Calculated properties

r2SCAN with spin–orbit coupling predicts that electrons in ordered In0.5Al0.5Se [C2/c, monoclinic] (remark: The undoped crystal's own electrons and holes change the coefficient by 10 μV/K or more up to 10¹⁸ per cm³ at 600 K and up to 10¹⁹ at 900 K, and the second set's often at heavier doping and lower temperature too. Those values hang on the gap, and on giving electrons and holes the same relaxation time. r2SCAN usually makes a gap too narrow. HSE06 gives these bands a gap of 0.56 eV) has a thermopower S with 1e+18 carriers/cm³ at 900 K of -111 μV K⁻¹, a thermopower S with 1e+19 carriers/cm³ at 900 K of -234 μV K⁻¹ and a thermopower S with 1e+20 carriers/cm³ at 900 K of -135 μV K⁻¹.

HSE06 with spin–orbit coupling gives electrons in BaAgAuGeSe4 [C2] a thermopower S with 1e+18 carriers/cm³ at 900 K of -491 μV K⁻¹, a thermopower S with 1e+19 carriers/cm³ at 900 K of -367 μV K⁻¹, a thermopower S with 1e+20 carriers/cm³ at 900 K of -193 μV K⁻¹ and a thermopower S with 1e+21 carriers/cm³ at 900 K of -88 μV K⁻¹.

r2SCAN with spin–orbit coupling gives holes in Zr2Pt2InSb [I-42d] (remark: The undoped crystal's own electrons and holes change the coefficient by 10 μV/K or more up to 10¹⁹ per cm³ at 900 K, and the second set's often at heavier doping and lower temperature too. Those values hang on the gap, and on giving electrons and holes the same relaxation time. HSE06 gives these bands a gap of 1.16 eV) a thermopower S with 1e+18 carriers/cm³ at 900 K of 262 μV K⁻¹, a thermopower S with 1e+19 carriers/cm³ at 900 K of 494 μV K⁻¹, a thermopower S with 1e+20 carriers/cm³ at 900 K of 309 μV K⁻¹ and a thermopower S with 1e+21 carriers/cm³ at 900 K of 130 μV K⁻¹.

r2SCAN with spin–orbit coupling gives holes in CdZn4O5 [I-4m2] (remark: The undoped crystal's own electrons and holes change the coefficient by 10 μV/K or more up to 10¹⁸ per cm³ at 600 K and up to 10¹⁹ at 900 K, and the second set's often at heavier doping and lower temperature too. Those values, of which some even have their sign reversed, hang on the gap, and on giving electrons and holes the same relaxation time. r2SCAN usually makes a gap too narrow. HSE06 gives these bands a gap of 1.88 eV) a thermopower S with 1e+18 carriers/cm³ at 900 K of -237 μV K⁻¹, a thermopower S with 1e+19 carriers/cm³ at 900 K of 478 μV K⁻¹, a thermopower S with 1e+20 carriers/cm³ at 900 K of 418 μV K⁻¹ and a thermopower S with 1e+21 carriers/cm³ at 900 K of 227 μV K⁻¹.

r2SCAN with spin–orbit coupling predicts that electrons in Bi2TmO4I [P4/mmm, tetragonal] has a thermopower S with 1e+18 carriers/cm³ at 900 K of -474 μV K⁻¹, a thermopower S with 1e+19 carriers/cm³ at 900 K of -280 μV K⁻¹ and a thermopower S with 1e+20 carriers/cm³ at 900 K of -111 μV K⁻¹.

HSE06 with spin–orbit coupling gives electrons in anatase hafnium oxide a thermopower S with 1e+18 carriers/cm³ at 900 K of -597 μV K⁻¹, a thermopower S with 1e+19 carriers/cm³ at 900 K of -399 μV K⁻¹, a thermopower S with 1e+20 carriers/cm³ at 900 K of -209 μV K⁻¹ and a thermopower S with 1e+21 carriers/cm³ at 900 K of -66 μV K⁻¹.

HSE06 with spin–orbit coupling predicts that electrons in Ba2HfZrS6 (barium hafnium zirconium sulfide) [Fm-3m, cubic] has a thermopower S with 1e+18 carriers/cm³ at 900 K of -638 μV K⁻¹, a thermopower S with 1e+19 carriers/cm³ at 900 K of -444 μV K⁻¹, a thermopower S with 1e+20 carriers/cm³ at 900 K of -254 μV K⁻¹ and a thermopower S with 1e+21 carriers/cm³ at 900 K of -92 μV K⁻¹.

r2SCAN with spin–orbit coupling gives holes in Ho-Ag-Sn compound HoAgSn [P63mc, hexagonal] (remark: The undoped crystal's own electrons and holes change the coefficient by 10 μV/K or more up to 10²⁰ per cm³ at 300 K, up to 10²⁰ at 600 K and up to 10²¹ at 900 K, and the second set's often at heavier doping and lower temperature too. Those values, of which some even have their sign reversed, hang on the overlap, and on giving electrons and holes the same relaxation time. r2SCAN can close a real gap. In the DFT code and without spin-orbit coupling, HSE06 gives these bands no gap) a thermopower S with 1e+18 carriers/cm³ at 900 K of -31 μV K⁻¹, a thermopower S with 1e+19 carriers/cm³ at 900 K of -30 μV K⁻¹, a thermopower S with 1e+20 carriers/cm³ at 900 K of -29 μV K⁻¹ and a thermopower S with 1e+21 carriers/cm³ at 900 K of 18 μV K⁻¹.

HSE06 with spin–orbit coupling predicts that electrons in P4ON6 [Pnnm] has a thermopower S with 1e+18 carriers/cm³ at 900 K of -689 μV K⁻¹, a thermopower S with 1e+19 carriers/cm³ at 900 K of -491 μV K⁻¹, a thermopower S with 1e+20 carriers/cm³ at 900 K of -294 μV K⁻¹ and a thermopower S with 1e+21 carriers/cm³ at 900 K of -118 μV K⁻¹.

r2SCAN with spin–orbit coupling gives holes in Rb2PtTe2 (rubidium platinum telluride) [Immm, orthorhombic] (remark: The undoped crystal's own electrons and holes change the coefficient by 10 μV/K or more up to 10¹⁹ per cm³ at 900 K, and the second set's often at heavier doping and lower temperature too. Those values hang on the gap, and on giving electrons and holes the same relaxation time. r2SCAN usually makes a gap too narrow. HSE06 gives these bands a gap of 1.57 eV) a thermopower S with 1e+18 carriers/cm³ at 900 K of 176 μV K⁻¹, a thermopower S with 1e+19 carriers/cm³ at 900 K of 594 μV K⁻¹, a thermopower S with 1e+20 carriers/cm³ at 900 K of 410 μV K⁻¹ and a thermopower S with 1e+21 carriers/cm³ at 900 K of 212 μV K⁻¹.

r2SCAN with spin–orbit coupling predicts that electrons in NaBS2O8 [P2/c, monoclinic] has a thermopower S with 1e+18 carriers/cm³ at 900 K of -569 μV K⁻¹, a thermopower S with 1e+19 carriers/cm³ at 900 K of -372 μV K⁻¹ and a thermopower S with 1e+20 carriers/cm³ at 900 K of -185 μV K⁻¹.

HSE06 with spin–orbit coupling predicts that electrons in Cd3Se2S [Cc] has a thermopower S with 1e+18 carriers/cm³ at 900 K of -382 μV K⁻¹, a thermopower S with 1e+19 carriers/cm³ at 900 K of -196 μV K⁻¹ and a thermopower S with 1e+20 carriers/cm³ at 900 K of -67 μV K⁻¹.

HSE06 with spin–orbit coupling gives electrons in Sr2AgAuO4 (strontium silver gold oxide) [C2/m, monoclinic] a thermopower S with 1e+18 carriers/cm³ at 900 K of -739 μV K⁻¹, a thermopower S with 1e+19 carriers/cm³ at 900 K of -541 μV K⁻¹, a thermopower S with 1e+20 carriers/cm³ at 900 K of -344 μV K⁻¹ and a thermopower S with 1e+21 carriers/cm³ at 900 K of -155 μV K⁻¹.

HSE06 with spin–orbit coupling gives holes in BaAl2P2 [P21/c] a thermopower S with 1e+18 carriers/cm³ at 900 K of 689 μV K⁻¹, a thermopower S with 1e+19 carriers/cm³ at 900 K of 491 μV K⁻¹, a thermopower S with 1e+20 carriers/cm³ at 900 K of 293 μV K⁻¹ and a thermopower S with 1e+21 carriers/cm³ at 900 K of 106 μV K⁻¹.

r2SCAN with spin–orbit coupling predicts that electrons in delafossite RhCuO2 [R-3m, rhombohedral] (remark: The undoped crystal's own electrons and holes change the coefficient by 10 μV/K or more up to 10¹⁹ per cm³ at 900 K, and the second set's often at heavier doping and lower temperature too. Those values hang on the gap, and on giving electrons and holes the same relaxation time. r2SCAN usually makes a gap too narrow. HSE06 gives these bands a gap of 2.26 eV) has a thermopower S with 1e+18 carriers/cm³ at 900 K of -489 μV K⁻¹, a thermopower S with 1e+19 carriers/cm³ at 900 K of -523 μV K⁻¹, a thermopower S with 1e+20 carriers/cm³ at 900 K of -337 μV K⁻¹ and a thermopower S with 1e+21 carriers/cm³ at 900 K of -156 μV K⁻¹.

r2SCAN with spin–orbit coupling gives electrons in Mg3ZnO4 [R-3m] a thermopower S with 1e+18 carriers/cm³ at 900 K of -512 μV K⁻¹, a thermopower S with 1e+19 carriers/cm³ at 900 K of -316 μV K⁻¹ and a thermopower S with 1e+20 carriers/cm³ at 900 K of -139 μV K⁻¹.

HSE06 with spin–orbit coupling gives electrons in Sr4Bi2O (strontium bismuth oxide) [I4/mmm, tetragonal] a thermopower S with 1e+18 carriers/cm³ at 900 K of -481 μV K⁻¹, a thermopower S with 1e+19 carriers/cm³ at 900 K of -308 μV K⁻¹ and a thermopower S with 1e+20 carriers/cm³ at 900 K of -153 μV K⁻¹.

r2SCAN with spin–orbit coupling gives electrons in In2Te2S [C2/m, monoclinic] a thermopower S with 1e+18 carriers/cm³ at 900 K of -632 μV K⁻¹, a thermopower S with 1e+19 carriers/cm³ at 900 K of -435 μV K⁻¹, a thermopower S with 1e+20 carriers/cm³ at 900 K of -247 μV K⁻¹ and a thermopower S with 1e+21 carriers/cm³ at 900 K of -101 μV K⁻¹.

r2SCAN with spin–orbit coupling predicts that electrons in Sr2C3 (strontium carbide) [Fdd2, orthorhombic] (remark: The undoped crystal's own electrons and holes change the coefficient by 10 μV/K or more up to 10¹⁸ per cm³ at 900 K, and the second set's often at heavier doping and lower temperature too. Those values hang on the gap, and on giving electrons and holes the same relaxation time. r2SCAN usually makes a gap too narrow. HSE06 gives these bands a gap of 1.70 eV) has a thermopower S with 1e+18 carriers/cm³ at 900 K of -739 μV K⁻¹, a thermopower S with 1e+19 carriers/cm³ at 900 K of -557 μV K⁻¹, a thermopower S with 1e+20 carriers/cm³ at 900 K of -359 μV K⁻¹ and a thermopower S with 1e+21 carriers/cm³ at 900 K of -163 μV K⁻¹.

r2SCAN with spin–orbit coupling predicts that holes in 2H-CuAlO2 [P63/mmc] has a thermopower S with 1e+18 carriers/cm³ at 900 K of 909 μV K⁻¹, a thermopower S with 1e+19 carriers/cm³ at 900 K of 711 μV K⁻¹, a thermopower S with 1e+20 carriers/cm³ at 900 K of 512 μV K⁻¹ and a thermopower S with 1e+21 carriers/cm³ at 900 K of 311 μV K⁻¹.

HSE06 with spin–orbit coupling predicts that electrons in ScAgP2S6 [P-31c, trigonal] has a thermopower S with 1e+18 carriers/cm³ at 900 K of -788 μV K⁻¹, a thermopower S with 1e+19 carriers/cm³ at 900 K of -589 μV K⁻¹, a thermopower S with 1e+20 carriers/cm³ at 900 K of -390 μV K⁻¹ and a thermopower S with 1e+21 carriers/cm³ at 900 K of -188 μV K⁻¹.

r2SCAN with spin–orbit coupling gives electrons in SnP2O7 (tin(IV) pyrophosphate) [P-1, triclinic] a thermopower S with 1e+18 carriers/cm³ at 900 K of -586 μV K⁻¹, a thermopower S with 1e+19 carriers/cm³ at 900 K of -388 μV K⁻¹, a thermopower S with 1e+20 carriers/cm³ at 900 K of -199 μV K⁻¹ and a thermopower S with 1e+21 carriers/cm³ at 900 K of -54 μV K⁻¹.

r2SCAN with spin–orbit coupling predicts that holes in CuBiSrOSe2 [P21/m, monoclinic] (remark: The undoped crystal's own electrons and holes change the coefficient by 10 μV/K or more up to 10¹⁸ per cm³ at 600 K and up to 10¹⁹ at 900 K, and the second set's often at heavier doping and lower temperature too. Those values, of which some even have their sign reversed, hang on the gap, and on giving electrons and holes the same relaxation time. r2SCAN usually makes a gap too narrow. HSE06 gives these bands a gap of 1.40 eV) has a thermopower S with 1e+18 carriers/cm³ at 900 K of -207 μV K⁻¹, a thermopower S with 1e+19 carriers/cm³ at 900 K of 397 μV K⁻¹, a thermopower S with 1e+20 carriers/cm³ at 900 K of 368 μV K⁻¹ and a thermopower S with 1e+21 carriers/cm³ at 900 K of 178 μV K⁻¹.

r2SCAN with spin–orbit coupling gives electrons in Mg7Si8O24 [C2/m, monoclinic] (remark: The electrons are so heavy that they may hop rather than move in bands, which the calculation assumes) a thermopower S with 1e+18 carriers/cm³ at 900 K of -711 μV K⁻¹, a thermopower S with 1e+19 carriers/cm³ at 900 K of -513 μV K⁻¹, a thermopower S with 1e+20 carriers/cm³ at 900 K of -312 μV K⁻¹ and a thermopower S with 1e+21 carriers/cm³ at 900 K of -94 μV K⁻¹.

r2SCAN with spin–orbit coupling predicts that holes in Pt-Ga compound Pt3Ga7 [Im-3m, cubic] (remark: The undoped crystal's own electrons and holes change the coefficient by 10 μV/K or more up to 10²¹ per cm³ at 300 K, up to 10²¹ at 600 K and up to 10²¹ at 900 K, and the second set's often at heavier doping and lower temperature too. Those values, of which some even have their sign reversed, hang on the overlap, and on giving electrons and holes the same relaxation time. HSE06 gives these bands no gap) has a thermopower S with 1e+18 carriers/cm³ at 900 K of -1 μV K⁻¹, a thermopower S with 1e+19 carriers/cm³ at 900 K of -1 μV K⁻¹, a thermopower S with 1e+20 carriers/cm³ at 900 K of -1 μV K⁻¹ and a thermopower S with 1e+21 carriers/cm³ at 900 K of -4 μV K⁻¹.

HSE06 with spin–orbit coupling gives holes in ordered Mg0.5Zn0.5Se [P-4m2, tetragonal] a thermopower S with 1e+18 carriers/cm³ at 900 K of 711 μV K⁻¹, a thermopower S with 1e+19 carriers/cm³ at 900 K of 513 μV K⁻¹, a thermopower S with 1e+20 carriers/cm³ at 900 K of 318 μV K⁻¹ and a thermopower S with 1e+21 carriers/cm³ at 900 K of 151 μV K⁻¹.

r2SCAN with spin–orbit coupling predicts that electrons in YBi3V4O16 [C222] has a thermopower S with 1e+18 carriers/cm³ at 900 K of -765 μV K⁻¹, a thermopower S with 1e+19 carriers/cm³ at 900 K of -566 μV K⁻¹, a thermopower S with 1e+20 carriers/cm³ at 900 K of -368 μV K⁻¹ and a thermopower S with 1e+21 carriers/cm³ at 900 K of -168 μV K⁻¹.

HSE06 with spin–orbit coupling gives holes in Ca2InAlS5 (calcium indium aluminum sulfide) [Cmc21, orthorhombic] a thermopower S with 1e+18 carriers/cm³ at 900 K of 770 μV K⁻¹, a thermopower S with 1e+19 carriers/cm³ at 900 K of 572 μV K⁻¹, a thermopower S with 1e+20 carriers/cm³ at 900 K of 374 μV K⁻¹ and a thermopower S with 1e+21 carriers/cm³ at 900 K of 182 μV K⁻¹.

HSE06 with spin–orbit coupling gives holes in Na(C2H5O2N)(NO3) (glycine sodium nitrate) [Cc, monoclinic] a thermopower S with 1e+18 carriers/cm³ at 900 K of 762 μV K⁻¹, a thermopower S with 1e+19 carriers/cm³ at 900 K of 564 μV K⁻¹, a thermopower S with 1e+20 carriers/cm³ at 900 K of 365 μV K⁻¹ and a thermopower S with 1e+21 carriers/cm³ at 900 K of 165 μV K⁻¹.

r2SCAN with spin–orbit coupling predicts that electrons in AgAuCl4 (silver tetrachloroaurate) [C2/c, monoclinic] (remark: The undoped crystal's own electrons and holes change the coefficient by 10 μV/K or more up to 10¹⁸ per cm³ at 600 K and up to 10¹⁹ at 900 K, and the second set's often at heavier doping and lower temperature too. Those values hang on the gap, and on giving electrons and holes the same relaxation time. r2SCAN usually makes a gap too narrow. HSE06 gives these bands a gap of 1.83 eV) has a thermopower S with 1e+18 carriers/cm³ at 900 K of -248 μV K⁻¹, a thermopower S with 1e+19 carriers/cm³ at 900 K of -401 μV K⁻¹, a thermopower S with 1e+20 carriers/cm³ at 900 K of -287 μV K⁻¹ and a thermopower S with 1e+21 carriers/cm³ at 900 K of -111 μV K⁻¹.

HSE06 with spin–orbit coupling predicts that holes in Cs2RbBiF6 (cesium rubidium bismuth fluoride) [Fm-3m, cubic] has a thermopower S with 1e+18 carriers/cm³ at 900 K of 766 μV K⁻¹, a thermopower S with 1e+19 carriers/cm³ at 900 K of 568 μV K⁻¹, a thermopower S with 1e+20 carriers/cm³ at 900 K of 369 μV K⁻¹ and a thermopower S with 1e+21 carriers/cm³ at 900 K of 165 μV K⁻¹.

HSE06 with spin–orbit coupling predicts that electrons in Li2O2 (lithium peroxide) [Pnma, orthorhombic] has a thermopower S with 1e+18 carriers/cm³ at 900 K of -832 μV K⁻¹, a thermopower S with 1e+19 carriers/cm³ at 900 K of -634 μV K⁻¹, a thermopower S with 1e+20 carriers/cm³ at 900 K of -435 μV K⁻¹ and a thermopower S with 1e+21 carriers/cm³ at 900 K of -238 μV K⁻¹.